Computed values

NaEuCr2O8 [I-4m2] / r²SCAN / distance to the next valence band of its spin: 0.01 eV
CuMnGaSe₃ [Cm] / r²SCAN / distance to the next valence band of its spin: 0.23 eV